Relaxed structures from a DFT study of interstitial H at the As core of the 30° Shockley partial in AlAs (F-43m)

They can include metastable forms and reference structures, such as a clean host or a free molecule. Learned potentials proposed many of the starting structures, and made any amorphous part.

The defect in the dipole's cell (Al288As288H, charge +1), relaxed in r2SCAN:
577
Lattice="21.4726 -19.6914 0.9582 20.3661 19.6914 -0.876 0 0 16.0645" pbc="T T T"
As 12.514 9.413 -0.374
Al 14.85 10.223 -0.255
Al 28.774 10.261 -0.313
As 17.216 6.141 -0.203
As 24.188 6.14 -0.167
Al 19.537 6.954 -0.169
Al 26.493 6.969 -0.225
As 19.516 9.413 -0.187
As 26.47 9.42 -0.231
Al 21.836 10.232 -0.181
As 14.875 12.691 -0.234
As 21.843 12.691 -0.15
Al 17.21 13.504 -0.158
Al 24.161 13.515 -0.181
As 21.947 2.859 -0.083
Al 17.276 3.682 -0.134
Al 24.249 3.686 -0.108
As 17.27 15.968 -0.072
As 24.198 15.973 -0.105
Al 15.133 0.407 0.024
Al 22.077 0.405 0.046
Al 19.61 16.802 -0.045
As 12.847 -0.432 0.077
Al 26.914 -2.874 0.237
Al 12.962 -2.883 0.258
As 29.341 -6.963 0.389
Al 10.712 -6.178 0.431
As 10.679 -3.738 0.397
As 31.687 -3.614 0.377
Al 31.668 -6.114 0.479
As 8.401 -6.99 0.591
Al 6.146 -2.88 0.707
Al 34.05 -2.903 0.78
H 9.288 -0.556 0.757
As 6.284 -0.413 0.851
Al 4.006 0.424 0.935
As 34.321 -0.431 1.103
As 41.251 -0.425 1.078
Al 38.967 0.42 1.125
As 4.25 2.878 1.202
Al 6.614 3.667 1.271
Al 34.607 3.787 1.432
As 6.66 6.135 1.377
Al 32.256 0.671 1.522
As 34.597 6.219 1.493
As 32.28 3.046 1.643
Al 9.006 6.918 1.553
Al 11.346 10.247 1.613
As 11.429 2.821 1.677
As 13.705 6.136 1.712
Al 29.953 7.021 1.663
As 29.942 9.462 1.679
Al 13.754 3.673 1.787
Al 27.695 3.714 1.827
As 20.705 6.134 1.847
As 27.661 6.164 1.78
Al 16.035 6.95 1.791
Al 23.018 6.954 1.838
As 16.022 9.414 1.765
As 22.991 9.408 1.824
Al 18.351 10.227 1.819
Al 25.303 10.227 1.785
As 18.369 12.69 1.85
As 25.295 12.677 1.816
As 18.455 2.861 1.895
As 25.414 2.862 1.908
Al 20.768 3.678 1.91
Al 20.695 13.512 1.868
Al 23.078 16.81 1.929
Al 18.584 0.407 2.043
Al 25.572 0.41 2.035
As 20.75 15.973 1.951
As 16.275 -0.411 2.071
As 23.274 -0.421 2.057
As 30.195 -0.41 2.052
Al 11.765 0.41 2.1
As 18.763 -16.812 2.195
Al 21.087 -15.982 2.165
As 21.149 -13.523 2.243
As 21.088 -3.689 2.182
Al 16.418 -2.865 2.195
Al 23.402 -2.877 2.192
Al 16.548 -12.672 2.293
Al 23.476 -12.705 2.257
As 16.538 -10.224 2.321
As 23.497 -10.243 2.284
Al 18.855 -9.413 2.28
Al 25.827 -9.437 2.331
As 18.829 -6.958 2.262
As 25.821 -6.97 2.302
Al 14.171 -6.144 2.332
Al 21.145 -6.146 2.251
As 14.115 -3.69 2.276
As 28.117 -3.684 2.285
Al 30.45 -2.877 2.338
As 9.56 -0.596 2.253
Al 11.887 -9.408 2.44
Al 28.149 -6.157 2.374
As 30.496 -10.289 2.473
As 11.859 -6.955 2.451
As 32.836 -6.958 2.521
Al 9.555 -3.03 2.468
Al 7.237 -6.202 2.619
Al 35.18 -6.176 2.722
As 7.24 -3.761 2.69
As 35.228 -3.7 2.802
Al 37.587 -2.895 2.896
Al 7.428 0.432 2.906
As 2.875 -0.416 2.954
Al 0.577 0.417 3.016
As 37.758 -0.427 3.1
Al 35.497 0.466 3.15
As 7.793 2.85 3.304
As 35.676 2.905 3.426
Al 33.441 7.016 3.521
Al 10.177 3.585 3.62
As 10.178 6.072 3.599
As 12.512 9.41 3.645
Al 31.085 3.804 3.675
As 31.119 6.231 3.66
Al 12.508 6.929 3.699
Al 28.777 10.255 3.702
As 14.946 2.854 3.833
As 28.843 2.896 3.849
As 17.212 6.134 3.815
As 24.188 6.14 3.846
Al 19.535 6.949 3.849
Al 26.49 6.973 3.792
As 19.514 9.409 3.83
As 26.469 9.423 3.785
Al 14.846 10.227 3.762
Al 21.835 10.228 3.837
As 14.868 12.699 3.783
Al 24.163 13.511 3.842
As 21.945 2.858 3.927
Al 17.272 3.675 3.886
Al 24.243 3.687 3.906
As 21.844 12.688 3.869
Al 17.205 13.507 3.857
As 17.259 15.973 3.942
As 24.207 15.972 3.92
As 19.789 -0.419 4.045
Al 22.086 0.404 4.04
Al 28.996 0.46 4.032
Al 19.599 16.804 3.967
As 26.731 -0.426 4.072
Al 15.107 0.404 4.081
As 22.229 -16.812 4.164
Al 17.635 -15.971 4.217
Al 24.567 -15.99 4.177
As 17.602 -3.693 4.197
As 24.587 -3.697 4.221
Al 19.908 -2.873 4.175
As 12.792 -0.428 4.201
As 17.676 -13.515 4.29
As 24.631 -13.528 4.266
Al 19.998 -12.697 4.258
Al 26.968 -12.723 4.334
As 20.009 -10.239 4.285
Al 15.376 -9.418 4.337
Al 22.331 -9.425 4.288
As 15.35 -6.968 4.321
As 22.314 -6.965 4.266
Al 24.638 -6.159 4.297
Al 17.66 -6.147 4.267
Al 12.964 -2.884 4.295
Al 26.907 -2.883 4.263
As 26.995 -10.254 4.352
As 13.063 -10.238 4.415
As 29.337 -6.964 4.409
As 31.684 -3.626 4.415
Al 29.33 -9.447 4.458
Al 10.702 -6.164 4.491
Al 31.667 -6.125 4.503
As 10.668 -3.699 4.529
As 8.398 -6.992 4.612
Al 6.163 -2.902 4.745
Al 34.045 -2.895 4.808
As 6.353 -0.437 4.925
Al 4.048 0.415 4.979
As 34.288 -0.419 5.128
As 41.209 -0.421 5.073
Al 38.916 0.422 5.134
As 4.254 2.874 5.226
Al 6.605 3.682 5.306
As 6.658 6.145 5.396
Al 34.595 3.784 5.471
As 34.591 6.216 5.515
Al 9.004 6.923 5.574
Al 11.345 10.248 5.631
Al 32.239 0.673 5.671
As 11.393 2.779 5.71
As 32.266 3.051 5.679
As 13.694 6.113 5.732
Al 29.945 7.019 5.686
As 29.941 9.455 5.691
Al 13.737 3.643 5.812
As 27.653 6.163 5.795
Al 16.027 6.939 5.808
As 16.017 9.405 5.778
As 22.992 9.406 5.842
Al 18.346 10.222 5.833
Al 25.305 10.224 5.805
As 25.296 12.674 5.839
As 18.467 2.861 5.908
As 25.399 2.86 5.921
Al 20.778 3.679 5.927
Al 27.678 3.716 5.861
As 20.71 6.135 5.863
Al 23.022 6.952 5.856
As 18.364 12.685 5.861
Al 20.69 13.508 5.883
Al 23.063 16.808 5.945
Al 18.637 0.408 6.041
As 20.74 15.969 5.96
As 16.35 -0.425 6.054
As 23.242 -0.427 6.066
As 30.165 -0.421 6.079
Al 25.529 0.407 6.053
As 18.748 -16.813 6.214
Al 21.078 -15.984 6.181
As 21.081 -3.694 6.196
Al 16.447 -2.879 6.203
Al 23.393 -2.882 6.208
As 21.142 -13.524 6.259
Al 16.543 -12.676 6.313
Al 23.471 -12.706 6.273
As 16.535 -10.228 6.338
As 23.493 -10.245 6.3
Al 18.851 -9.416 6.296
As 18.825 -6.962 6.277
As 25.816 -6.973 6.322
Al 14.193 -6.172 6.339
Al 21.141 -6.15 6.266
As 14.153 -3.72 6.275
As 28.107 -3.688 6.309
Al 11.655 0.374 6.267
Al 11.901 -9.46 6.44
Al 25.823 -9.44 6.352
As 11.896 -7.026 6.438
Al 28.143 -6.161 6.396
Al 30.44 -2.884 6.376
As 30.495 -10.286 6.49
As 32.835 -6.959 6.542
Al 7.241 -6.211 6.647
Al 9.543 -3.01 6.64
Al 35.174 -6.163 6.742
As 7.234 -3.769 6.739
As 35.214 -3.686 6.833
Al 37.574 -2.887 6.913
As 2.839 -0.417 6.949
Al 0.55 0.421 7.003
Al 7.366 0.424 7.032
As 37.719 -0.419 7.118
Al 35.439 0.455 7.24
As 9.551 -0.612 7.282
As 7.778 2.852 7.327
As 35.658 2.902 7.461
Al 10.168 3.592 7.649
As 10.174 6.077 7.616
Al 33.433 7.007 7.552
Al 31.076 3.807 7.722
As 31.107 6.236 7.677
Al 12.506 6.929 7.715
As 12.512 9.409 7.661
Al 28.773 10.24 7.719
As 14.971 2.854 7.845
As 17.219 6.14 7.828
Al 26.491 6.963 7.818
As 19.514 9.411 7.845
As 26.467 9.411 7.803
Al 14.846 10.224 7.774
As 14.87 12.694 7.792
As 21.949 2.856 7.948
As 28.831 2.89 7.861
Al 17.288 3.683 7.897
Al 24.249 3.682 7.933
As 24.187 6.136 7.865
Al 19.541 6.953 7.864
Al 21.834 10.228 7.853
As 21.837 12.685 7.884
Al 17.205 13.505 7.869
Al 24.153 13.507 7.86
As 17.26 15.969 7.948
As 24.176 15.963 7.938
Al 28.943 0.448 8.04
Al 19.594 16.804 7.978
As 13.002 -0.47 8.141
As 19.791 -0.418 8.073
As 26.68 -0.427 8.073
Al 15.246 0.41 8.063
Al 22.088 0.402 8.068
As 22.221 -16.812 8.178
Al 17.615 -15.974 8.239
Al 24.56 -15.988 8.197
As 17.61 -3.695 8.219
As 24.574 -3.701 8.238
Al 19.913 -2.873 8.195
As 17.67 -13.517 8.31
As 24.627 -13.527 8.28
Al 19.991 -12.698 8.275
As 20.003 -10.24 8.302
Al 22.326 -9.428 8.305
As 15.355 -6.974 8.344
As 22.308 -6.968 8.283
Al 24.63 -6.162 8.315
Al 17.663 -6.15 8.286
Al 13.02 -2.932 8.3
Al 26.89 -2.88 8.283
Al 26.967 -12.73 8.361
As 26.994 -10.259 8.373
As 13.063 -10.246 8.441
Al 15.375 -9.424 8.358
As 29.336 -6.966 8.427
As 31.689 -3.621 8.438
Al 29.328 -9.447 8.476
Al 10.752 -6.31 8.485
Al 31.665 -6.115 8.521
As 10.784 -3.903 8.499
As 8.407 -7.014 8.629
Al 6.116 -2.887 8.768
Al 34.042 -2.827 8.843
As 6.173 -0.425 8.97
Al 3.925 0.434 9.009
As 41.216 -0.422 9.071
Al 38.932 0.42 9.126
As 34.177 -0.366 9.193
As 4.236 2.882 9.248
Al 6.608 3.655 9.343
As 6.657 6.126 9.422
Al 34.541 3.769 9.503
As 34.588 6.208 9.541
Al 9.001 6.92 9.594
Al 11.344 10.249 9.647
As 11.446 2.806 9.703
As 32.234 3.029 9.679
As 13.709 6.132 9.743
Al 29.945 7.024 9.706
As 29.942 9.459 9.711
Al 13.767 3.668 9.82
As 27.659 6.151 9.818
Al 16.038 6.95 9.822
As 16.021 9.413 9.793
Al 18.348 10.226 9.85
Al 25.309 10.23 9.82
As 25.305 12.682 9.85
As 9.612 -0.63 9.851
As 18.471 2.864 9.926
As 25.414 2.859 9.948
Al 20.78 3.682 9.945
Al 27.705 3.698 9.896
As 20.712 6.137 9.88
Al 23.025 6.955 9.874
As 22.996 9.41 9.858
As 18.36 12.688 9.878
Al 20.685 13.508 9.899
As 30.072 -0.437 10.014
As 20.725 15.968 9.977
Al 23.044 16.806 9.963
As 16.362 -0.42 10.1
As 23.249 -0.425 10.096
Al 11.812 0.386 10.084
Al 18.646 0.411 10.078
Al 25.542 0.405 10.084
As 18.746 -16.814 10.224
Al 21.07 -15.981 10.194
As 21.081 -3.693 10.218
Al 16.459 -2.875 10.227
Al 23.393 -2.88 10.229
As 21.139 -13.523 10.274
Al 16.534 -12.678 10.334
Al 23.467 -12.706 10.29
As 23.489 -10.246 10.316
Al 18.849 -9.416 10.315
As 18.825 -6.962 10.298
As 25.808 -6.979 10.338
Al 21.14 -6.149 10.285
As 14.172 -3.722 10.31
As 28.09 -3.701 10.323
Al 32.201 0.676 10.334
As 16.534 -10.229 10.359
Al 25.819 -9.442 10.369
Al 14.199 -6.174 10.363
Al 28.134 -6.165 10.411
Al 30.406 -2.851 10.367
As 30.494 -10.288 10.507
Al 11.908 -9.472 10.478
As 11.911 -7.046 10.488
Al 9.593 -3.034 10.453
As 32.838 -6.957 10.556
Al 7.251 -6.192 10.654
Al 35.18 -6.168 10.749
As 7.263 -3.746 10.726
As 35.236 -3.699 10.826
Al 37.592 -2.888 10.925
Al 7.534 0.344 10.932
As 2.771 -0.422 10.981
Al 0.504 0.426 11.031
As 37.799 -0.43 11.121
Al 35.511 0.389 11.193
As 7.831 2.791 11.332
As 35.663 2.862 11.458
As 10.184 6.067 11.624
Al 33.435 7.017 11.571
Al 10.2 3.576 11.656
Al 31.137 3.841 11.723
As 31.107 6.266 11.702
Al 12.51 6.931 11.728
As 12.514 9.41 11.675
Al 28.777 10.255 11.735
As 17.219 6.14 11.845
Al 26.496 6.969 11.829
As 26.472 9.42 11.818
Al 14.847 10.225 11.79
As 14.87 12.694 11.808
As 14.967 2.859 11.861
As 28.89 2.866 11.883
Al 17.285 3.682 11.914
Al 24.251 3.684 11.948
As 24.192 6.139 11.883
Al 19.54 6.954 11.88
As 19.516 9.413 11.861
Al 21.836 10.231 11.868
As 21.841 12.689 11.898
Al 17.204 13.505 11.889
Al 24.158 13.514 11.87
As 24.194 15.97 11.94
As 21.95 2.859 11.967
As 17.258 15.968 11.973
Al 19.593 16.803 12.002
As 12.89 -0.439 12.141
As 19.798 -0.415 12.105
As 26.7 -0.424 12.115
Al 15.167 0.408 12.072
Al 22.094 0.405 12.096
Al 28.992 0.394 12.059
As 22.211 -16.808 12.193
Al 17.604 -15.982 12.248
Al 24.551 -15.981 12.215
As 17.611 -3.69 12.247
Al 19.914 -2.87 12.218
As 17.671 -13.522 12.324
As 24.625 -13.521 12.298
Al 19.99 -12.7 12.291
As 20.003 -10.24 12.321
Al 22.325 -9.427 12.322
As 22.308 -6.967 12.302
Al 24.631 -6.16 12.331
Al 17.665 -6.144 12.308
As 24.575 -3.7 12.257
Al 12.987 -2.896 12.296
Al 26.891 -2.876 12.297
Al 26.968 -12.729 12.377
As 26.997 -10.257 12.388
Al 15.379 -9.415 12.38
As 15.357 -6.966 12.371
As 29.343 -6.959 12.439
As 31.702 -3.597 12.428
As 13.071 -10.24 12.476
Al 29.331 -9.442 12.492
Al 10.733 -6.217 12.482
Al 31.669 -6.096 12.528
As 10.724 -3.786 12.47
As 8.409 -6.995 12.641
Al 6.141 -2.875 12.765
Al 34.082 -2.865 12.837
As 6.222 -0.414 12.89
Al 32.287 0.676 12.936
Al 3.958 0.427 12.975
As 41.216 -0.424 13.118
As 34.424 -0.447 13.234
Al 38.935 0.418 13.161
As 4.247 2.876 13.25
Al 6.628 3.632 13.332
As 6.665 6.111 13.424
Al 34.577 3.778 13.487
As 34.602 6.216 13.553
Al 9.006 6.913 13.6
As 11.441 2.806 13.722
As 32.293 3.007 13.695
Al 29.947 7.034 13.722
As 29.941 9.47 13.733
Al 11.344 10.249 13.659
As 9.457 -0.561 13.803
Al 13.755 3.667 13.836
As 13.708 6.132 13.759
As 27.662 6.155 13.83
Al 16.036 6.951 13.838
As 16.022 9.414 13.81
Al 25.308 10.233 13.834
As 18.464 2.865 13.944
Al 27.711 3.7 13.869
As 20.711 6.138 13.896
Al 23.023 6.957 13.888
As 22.996 9.412 13.873
Al 18.35 10.228 13.866
As 18.366 12.689 13.895
As 25.304 12.685 13.863
Al 20.691 13.511 13.914
As 25.42 2.862 13.961
Al 20.776 3.681 13.961
As 20.741 15.972 13.993
Al 23.066 16.809 13.97
As 16.32 -0.413 14.106
As 23.255 -0.422 14.125
As 30.304 -0.359 14.063
Al 11.638 0.359 14.099
Al 18.616 0.411 14.09
Al 25.549 0.408 14.104
As 18.748 -16.813 14.237
Al 21.07 -15.98 14.211
As 21.083 -3.689 14.241
Al 16.433 -2.868 14.242
Al 23.395 -2.877 14.247
As 21.143 -13.521 14.291
Al 16.544 -12.671 14.346
Al 23.47 -12.701 14.307
As 23.495 -10.24 14.332
Al 18.853 -9.411 14.334
As 18.826 -6.957 14.32
Al 21.142 -6.146 14.304
As 14.136 -3.696 14.318
As 28.125 -3.675 14.328
As 16.539 -10.222 14.379
Al 25.825 -9.433 14.382
As 25.822 -6.966 14.351
Al 14.184 -6.149 14.377
Al 28.15 -6.146 14.421
Al 9.54 -2.879 14.443
Al 30.446 -2.807 14.362
As 30.496 -10.293 14.519
Al 11.896 -9.432 14.488
As 11.885 -6.993 14.49
As 32.836 -6.955 14.566
Al 7.247 -6.181 14.665
As 7.258 -3.741 14.735
Al 35.182 -6.182 14.771
As 35.239 -3.715 14.852
Al 7.514 0.369 14.897
Al 37.592 -2.892 14.95
As 2.832 -0.418 14.988
Al 0.55 0.421 15.052
As 37.811 -0.432 15.175
Al 35.552 0.451 15.212
As 7.812 2.81 15.355
As 35.688 2.899 15.468
As 10.182 6.073 15.642
Al 33.437 7.029 15.572
Al 10.183 3.585 15.652
Al 31.116 3.799 15.682
As 31.122 6.233 15.708
Al 12.51 6.933 15.741
As 14.958 2.86 15.878
As 28.867 2.896 15.892
Al 29.048 0.453 16.011
As 19.772 -0.413 16.121
As 26.765 -0.417 16.115
As 22.223 -16.81 16.206
Al 24.563 -15.986 16.219
Al 19.902 -2.868 16.233
Al 17.635 -15.971 16.266
As 17.682 -13.514 16.339
As 24.631 -13.525 16.311
Al 20 -12.695 16.308
As 20.012 -10.237 16.336
Al 22.333 -9.422 16.338
As 22.318 -6.963 16.317
Al 24.641 -6.153 16.344
Al 17.655 -6.139 16.324
As 17.593 -3.684 16.261
As 24.594 -3.691 16.27
Al 26.973 -12.732 16.378
As 26.998 -10.259 16.398
Al 15.372 -9.406 16.392
As 15.342 -6.955 16.385
As 13.057 -10.218 16.486
Al 29.331 -9.447 16.504
